compound, system, theory, remark, std dev of initial-state ΔBE(In 1s) over atomic sites [eV], lowest In 1s core-electron binding energy (CEBE) shift from the site average in the initial-state picture [eV], largest upward shift of the In 1s core-level binding energy from its site-averaged value (initial-state model) [eV]
amorphous InGaO_x (In/Ga = 1/5), "12 In atoms, no defects, quench #4", DFT-r2SCAN, not checked against measurements; a learned potential made the glass, 0.37, -0.66, 0.67